Simulation summary

tetragonal calcium tungsten oxide (CaWO4) (I4_1/a), tin-on-calcium substitution, 25% Sn doping by HSE06 → unit-cell parameter a 5.309 Å, length of lattice vector c 11.52 Å, ⟨d⟩ from the doped site to its 8 NNs 2.547 Å, change in cell volume per atom 2.829 %
orthorhombic Ca-Mg-Rh compound CaMg2Rh (Pnma) by PBEsol → unit-cell parameter a 7.771 Å, cell length b 7.862 Å, length of lattice vector c 5.599 Å
monoclinic zirconium titanium carbide (ZrTiC) (C2/m) by r2SCAN → unit-cell parameter a 10.43 Å, cell length b 3.223 Å, length of lattice vector c 5.556 Å, mass density 5.481 g/cm^3, mean nearest-neighbour distance 2.178 Å, conventional unit-cell parameter β 101.2 degrees
monoclinic ScBr2I (C2/m), zirconium-on-scandium substitution, 1 in every 8 substituted by r2SCAN+D3(BJ) → unit-cell parameter a 6.703 Å, cell length b 12.14 Å, length of lattice vector c 6.772 Å, ⟨d⟩ from the doped site to its 6 NNs 2.761 Å, change in cell volume per atom -0.020 %
PdHgRh2O6 (Cmmm), S substituting for O (2-fold site), 1 in 18 by r2SCAN → unit-cell parameter a 7.335 Å, cell length b 10.47 Å, length of lattice vector c 3.092 Å, ⟨d⟩ from the doped site to its 2 NNs 2.172 Å, change in cell volume per atom 3.012 %
orthorhombic Cd4STe3 (Pmm2), bromine-on-sulfur substitution, 1 in every 4 substituted by r2SCAN → unit-cell parameter a 4.593 Å, cell length b 9.120 Å, length of lattice vector c 6.368 Å, ⟨d⟩ from the doped site to its 4 NNs 2.949 Å, change in cell volume per atom 2.595 %
trigonal GeBi4Te7 (P-3m1), lithium-on-bismuth substitution (site 2 of 2), 25% Li doping by r2SCAN+rVV10 → unit-cell parameter a 4.305 Å, length of lattice vector c 22.92 Å, ⟨d⟩ from the doped site to its 6 NNs 2.881 Å, change in cell volume per atom -8.401 %
InGaSn2 (P4/mmm) by r2SCAN (remark: doubtful: the k-mesh, or the interpolation on it, may be too coarse) → unit-cell parameter a 3.590 Å, length of lattice vector c 7.751 Å
orthorhombic Mo5B2P (Fmmm) by r2SCAN → unit-cell parameter a 8.437 Å, cell length b 8.445 Å, length of lattice vector c 11.10 Å
orthorhombic Pt2GeSn (Pmmn) by r2SCAN → unit-cell parameter a 3.984 Å, cell length b 5.431 Å, length of lattice vector c 6.898 Å
hexagonal La-Ir-Sn compound LaIr6Sn4 (P-6m2) by r2SCAN → unit-cell parameter a 7.563 Å, length of lattice vector c 4.143 Å
L10 PdHg, gold-on-palladium substitution, 5% Au doping by r2SCAN → unit-cell parameter a 3.045 Å, length of lattice vector c 3.834 Å, ⟨d⟩ from the doped site to its 12 NNs 2.954 Å, change in cell volume per atom 0.682 %
Hf2Pt3S7Se3, 2D slab by PBEsol → unit-cell parameter a 3.597 Å, cell length b 15.20 Å, geometric thickness (center to center of the outermost atoms) 3.299 Å
tetragonal silver copper titanium sulfide (Ag2Cu2TiS4) (I-42m), aluminum-on-titanium substitution, 1 in every 4 substituted by r2SCAN → unit-cell parameter a 5.519 Å, length of lattice vector c 11.75 Å, ⟨d⟩ from the doped site to its 4 NNs 2.278 Å, change in cell volume per atom 0.184 %
ScCo4Sb2 (P42/mnm), Nb substituting for Sc, 1 in 4 by r2SCAN → unit-cell parameter a 7.225 Å, length of lattice vector c 4.149 Å, ⟨d⟩ from the doped site to its 18 NNs 3.176 Å, change in cell volume per atom -1.146 %
Ca3LaPt8 (Cm), Sr substituting for Ca (next to 4 Ca and 12 Pt), 1 in 9 by r2SCAN → unit-cell parameter a 9.441 Å, cell length b 5.452 Å, length of lattice vector c 9.448 Å, ⟨d⟩ from the doped site to its 16 NNs 3.246 Å, change in cell volume per atom 0.555 %
CaAg2Sn2 (Fmmm) by r2SCAN → unit-cell parameter a 6.399 Å, cell length b 6.436 Å, length of lattice vector c 11.91 Å, mass density 6.678 g/cm^3, mean nearest-neighbour distance 2.913 Å, mean Sn–neighbor distance (5 nearest neighbors) 2.772 Å
trigonal Au-Ag-In-Bi compound Au4AgIn3Bi2 (P3m1), magnesium-on-bismuth substitution (11-fold site), 1 in every 6 substituted by PBEsol → unit-cell parameter a 4.582 Å, length of lattice vector c 12.66 Å, ⟨d⟩ from the doped site to its 11 NNs 2.834 Å, change in cell volume per atom -2.703 %
monoclinic Y2Fe2CSn2 (C2/m) by PBEsol → unit-cell parameter a 11.06 Å, cell length b 4.055 Å, length of lattice vector c 7.087 Å, mass density 7.085 g/cm^3, mean nearest-neighbour distance 2.205 Å, conventional unit-cell parameter β 127.4 degrees
hexagonal indium bismuth antimonide (In2BiSb3) (P-6m2) by r2SCAN (remark: doubtful: the k-mesh, or the interpolation on it, may be too coarse) → unit-cell parameter a 5.619 Å, length of lattice vector c 6.316 Å
tetragonal copper cadmium tin telluride (Cu2CdSnTe4) (I-42m), molybdenum-on-cadmium substitution, 1 in every 4 substituted by r2SCAN → unit-cell parameter a 6.255 Å, length of lattice vector c 12.31 Å, ⟨d⟩ from the doped site to its 4 NNs 2.619 Å, change in cell volume per atom -0.507 %
GaIn3AlN5 (Imm2) by HSE06 → unit-cell parameter a 3.360 Å, cell length b 3.360 Å, length of lattice vector c 23.86 Å, mass density 6.301 g/cm^3, mean nearest-neighbour distance 2.043 Å, mean Ga–neighbor distance (4 nearest neighbors) 1.983 Å
monoclinic Ca-Mg-Ga compound Ca6MgGa (C2/m), lithium-on-gallium substitution, 1 in every 4 substituted by PBEsol → unit-cell parameter a 7.627 Å, cell length b 7.631 Å, length of lattice vector c 10.08 Å, ⟨d⟩ from the doped site to its 8 NNs 3.416 Å, change in cell volume per atom 1.776 %
monoclinic Ni-Cu compound Ni3Cu (C2/m) by PBEsol → unit-cell parameter a 8.170 Å, cell length b 2.460 Å, length of lattice vector c 4.277 Å